DFT results

formula; case; method; remark; energy to release H to an interstitial site 4.6 Å into amorphous ZrO2, Fermi level at the CBM of amorphous ZrO2 [eV]
an O vacancy with added H near the interface of amorphous ZrO2 on amorphous SiO2; 1.2 Å into the amorphous ZrO2 from interface 1; r²SCAN; "one site in one model; not checked against measurements"; -0.34